Calculated properties

[rev-vdW-DF2] HgRh2NiC (space group P4/mmm): mean density of states in a window of roughly ±0.2 eV centred on E_F = 0.328 states/eV per atom